DFT results

Compound, Space group, Case, Method, Result
orthorhombic Ag2Nb3Se6, Pbcn, "element: Ag, temperature: 600, vacancies: 0", "PET-MAD corrected by r2SCAN, by classical dynamics", "log tracer diffusion coefficient of Ag (or its upper limit) at 600 K in the perfect crystal -4.75 log₁₀ of cm²/s; activation energy of Ag's diffusion in the perfect crystal, in dynamics under a potential corrected by DFT 0.16 eV"
orthorhombic AgCaInTl, Pmma, -, r²SCAN, bulk modulus 50 GPa
orthorhombic CFe2LuSi, Cmcm, -, r²SCAN, volume 13.0 Å³ per atom
orthorhombic NiPt2, Pnma, -, r²SCAN, density 17.74 g/cm³; energy above competing phases 23 meV/atom; cohesive energy 5.44 eV/atom; states at Fermi level 0.89 per eV per atom